## single Ti atom on freestanding monolayer 1H-MoSe$_2$ with one Mo and three adjacent Se atoms removed from the upper face, at the first-order saddle point of the penetration path
r2SCAN+rVV10 results
z − z$_{mid}$, with z$_{mid}$ the mid-plane of the sheet: -0.12 Å
atoms-in-molecules (AIM) charge on Ti: 1.35 e
Hirshfeld atomic spin moment, Ti: 0.12 μ_B
total spin magnetic moment: 2 μ_B
nearest-neighbor Ti–Se distance: 2.52 Å
nearest-neighbor Ti–Mo distance: 2.58 Å